compound, system, theory, remark, log10(R_Ru(0001)/R_Si₂N₂O) for uptake at 150 °C, log10(R_Ru(0001)/R_Si₂N₂O) for uptake at 250 °C, log10(R_Ru(0001)/R_Si₂N₂O) for uptake at 350 °C
"bare Ru(0001) versus amorphous Si2N2O with 1.7 NH2, 3.4 OH and 3.4 NH per nm²", "initial uptake of bis(ethylcyclopentadienyl)ruthenium with no inhibitor, P_prec = 10 Pa", transition-state theory on r2SCAN+rVV10 (no better than guessing on published processes), "this method missed its lab check on sticking probabilities; first steps on ideal surfaces, not a film's selectivity; one patch of a glass that a learned potential made; the slab has a lower form; this approach missed its lab check on selectivity; uptake on Ru(0001) may be too high; uptake on Si2N2O may be too high", 23.9, 19.2, 16.1